[r2SCAN+rVV10] amorphous HfO2 with 6.7 OH per nm², SiCl4 adsorbed, 1.19 nm² cell (remark: one patch of a glass that a learned potential made): supercell dipole moment change due to adsorption, positive when the positive end points to the vacuum = -0.92 e Å, zero-point correction to the adsorption energy, ΔE_ZPE = 0.07 eV, ΔS_ads (harmonic, 250 °C, 1 bar) = -195 J/(mol K)
[transition-state theory on ωB97M-V//r2SCAN+rVV10] methylated a-SiO2 (SiOCH model) with 2.8 Si-CH3 and 1.4 OH per nm², reaction [C4H9O3P]H* + Ru(EtCp)(dmpd) → [C4H9O3P]Ru(EtCp)* + Hdmpd (Ru(EtCp)(dmpd) = (2,4-dimethylpentadienyl)(ethylcyclopentadienyl)ruthenium) at a full inhibitor layer of butylphosphonic acid (bound by BuPO3H2 + OH* → PC4H10O3* + H2O; 0.7 per nm²), 1.45 nm² cell, gas at 10 Pa (remark: not checked against measurements; from a constrained structure, not a true saddle; one patch of a glass that a learned potential made; the slab may have a lower form; the top may be a constrained point on the way into the layer; with estimated vibrations): log10 of the net rate per site in s⁻¹ at 150 °C, ignoring competing reactions = -11.0, log10 of the net rate per site in s⁻¹ at 250 °C, ignoring competing reactions = -9.1, log10 of the net rate per site in s⁻¹ at 350 °C, ignoring competing reactions = -7.8
[transition-state theory on r2SCAN+rVV10] W(110), with half a layer of O in threefold hollows (2×1), tricarbonyl(trimethylenemethane)ruthenium adsorbed on a full inhibitor layer of (dimethylamino)trimethylsilane (bound by SiMe3(NMe2) → SiC3H9* + C2H6N*; 1.2 per nm²), less one molecule per cell,, 1.70 nm² cell (remark: not checked against measurements; with estimated vibrations): Arrhenius activation energy for molecular desorption (250 °C) = 0.68 eV, log10 of the attempt frequency for molecular desorption in s⁻¹ at 250 °C = 17.6, decadic logarithm of the molecular desorption rate constant in s⁻¹ at 150 °C = 9.4, decadic logarithm of the molecular desorption rate constant in s⁻¹ at 250 °C = 11.0, decadic logarithm of the molecular desorption rate constant in s⁻¹ at 350 °C = 12.0
[r2SCAN+rVV10] clean Cu(110), MoO2Cl2 adsorbed on a full inhibitor layer of (dimethylamino)trimethylsilane (bound by SiMe3(NMe2) → SiC5H14N* + ½ H2; 1.9 per nm²), 1.08 nm² cell (remark: not checked against measurements): ΔE_ads for the molecularly adsorbed state (negative = stable) = -1.80 eV
[transition-state theory on rev-vdW-DF2//r2SCAN+rVV10] TiN (100), bare, bis(N,N'-diisopropylacetamidinato)cobalt adsorbed, 1.78 nm² cell, gas at 10 Pa (remark: not checked against measurements; the adsorbed molecule has a nearly broken bond): base-10 logarithm of the equilibrium fractional coverage of the intact adsorbate at 250 °C, without reactions = 0.0
[rev-vdW-DF2//r2SCAN+rVV10] clean Ru(0001), reaction Hf(NMe2)4 → Hf(NMe2)3* + NMe2* (Hf(NMe2)4 = tetrakis(dimethylamido)hafnium) at a full inhibitor layer of octylphosphonic acid (bound by OctPO3H2 → PC8H18O3* + ½ H2; 5.7 per nm²), 1.57 nm² cell (remark: not checked against measurements; a structure isn't fully relaxed; a surface atom is drawn up, over an unknown barrier; from a constrained structure, not a true saddle): TS energy relative to separated reactants = 6.90 eV, barrier height measured from the adsorbed state = 7.41 eV, change in transition-state energy due to the inhibitor (inhibited − uninhibited, most favorable site on each) = 9.46 eV